compound	space group	system	method	result
Pd3Cu5	Cmmm, orthorhombic	neutral vacant Pd site (next to 10 Cu and 2 Pd), 32-atom supercell	vdW-DF3-opt2	N(E) within ~0.4 eV of EF 0.486 states/eV per atom
Mn4FeNi5	P2/m, monoclinic	-	DFT (PBEsol)	N(E) within ~0.4 eV of EF 1.333 states/eV per atom; spin polarization ratio near the Fermi energy -17.86 %; maximum spin magnetic moment on a single atom 2.568 μB; mixing energy relative to Mn2Fe3 and Mn2Ni3 in the R-3m structure -13.17 meV per atom
TiSbP3	Pm, monoclinic	-	HSE06 hybrid DFT	bulk modulus B 93 GPa
BaNiSb	P213, cubic	-	r2SCAN meta-GGA	E_f -0.71 eV per atom